Calculated properties

r²SCAN on HSE06 geometries predicts that a magnesium-for-hafnium substitution next to a niobium-for-hafnium substitution in monoclinic HfO2 (charge 0, spin 1/2, about C1 symmetry, nucleus: O with 2 Hf at 2.00 to 2.01 Å and 1 Mg at 2.11 Å, 2.72 Å from the atom with the most spin) (remark: this charge is never the stable one) has a quadrupolar coupling constant χ of oxygen-17 of 1.44 MHz and an integrated spin magnetization in the atom's Voronoi volume of 0.064 electrons.